ordered In0.5Sc0.5N [P-3m1], keeping the GaScN2 lattice | r²SCAN+rVV10 | electron effective mass 0.26 m0
CFN [Pmmn], under 1.5 GPa | rVV10 | electron effective mass 0.67 m0
ordered Al0.5Ga0.5N [P3m1], +2.4% strain along the [11-20] axis, no transverse cell relaxation | HSE06 | electron effective mass 0.25 m0
BaSrGa2F10 [Imm2] | r2SCAN | electron effective mass 0.58 m0
selenium trioxide [Cmcm], under 2 GPa | HSE06+D3 | electron effective mass 0.61 m0
C7H4F2Se [P21/m] | r²SCAN+D3(BJ) (remark: doubtful) | electron effective mass 1.65 m0
β-cristobalite SiO2 [I-42d] | r2SCAN | electron effective mass 0.55 m0 [measured: SiO2 (amorphous): electron mass 0.5 m_e (film, tunnelling effective mass, thermally grown thin oxide, Fowler-Nordheim tunnelling)]
silver gallium sulfide [R-3m], +1.5% shear, axes [11-20] and [1-100] | r2SCAN (remark: doubtful) | electron effective mass 0.32 m0
Au2MoO4 [Fd-3m] | AM05 | electron effective mass 1.59 m0
SrK6F8 [R-3] | LDA | electron effective mass 0.54 m0
NaMgAsI6 [P312] | MN15-L | electron effective mass 0.68 m0
Ca2YSbO6 [Fm-3m] | r2SCAN | electron effective mass 0.38 m0
SrGaSiH [P3m1], -2.4% biaxial strain in the (10-10) plane | rev-vdW-DF2 (remark: doubtful: the gap is so narrow that the bands may be inverted) | electron effective mass 0.29 m0
Sc4AlSiNO8 [P21/c] | BLYP (remark: doubtful) | electron effective mass 5.90 m0
ordered Si0.5Ge0.5 [P-6m2], (10-10) plane strained biaxially by -0.75% | GLLB-SC | electron effective mass 0.32 m0
C10H6S2 [P-1], under 0.5 GPa | r2SCAN | electron effective mass 1.54 m0
S [P3221], at 0.5 GPa | OFR2 | electron effective mass 0.82 m0
Ag2CdGeTe3Se [Cm] | HSE06 | electron effective mass 0.08 m0
ordered Cd0.8Mg0.2Se [I-4] | PBEsol | electron effective mass 0.09 m0
HfZr2Pt4Sb4 [I-42m] | HLE17 | electron effective mass 0.29 m0
MgZn3Te4 [P-43m] | HISS | electron effective mass 0.14 m0
WMoSSe3 [P21/m], at 1.5 GPa | vdW-DF2 (remark: doubtful) | electron effective mass 0.80 m0
CsNa2SbSe4 [I-42m], +1.6% strain along the [100] axis, no transverse cell relaxation | HSE06 | electron effective mass 0.82 m0
bismuth trifluoride [P63/mmc] | PBEsol (remark: doubtful) | electron effective mass 1.92 m0